Calculated properties

* amorphous InGaZnO₄ (a-InGaZnO₄), O atom (bonded to 1 In and 2 Ga at 1.80 to 2.15 Å), no defects, quench #6: LAK on r2SCAN geometries (remark: such values missed their lab check; a learned potential made the glass) quadrupole coupling C_Q of ¹⁷O 4.08 MHz